First-principles data

r2SCAN+rVV10 run on ZnInF₅·7H₂O (P1̄) finished: electron effective mass = 0.57 m_e